Within MACE-MPA-0 (machine-learned potential), monoclinic Ga$_2$InBAs$_4$ (Pm, no. 6) is found to have a Θ$_D$ (elastic) of 283.6 K.
monoclinic Ni$_{10}$PtFe (C2/m, no. 12) (-2.4% uniaxial strain along [010]) was studied in optB86b-vdW, where its mean density of states in a window of roughly ±0.4 eV centred on E$_F$ equals 1.319 states/eV per atom, its spin polarization ratio near the Fermi energy equals -55.75 % and its largest atomic spin magnetic moment equals 2.891 μ_B.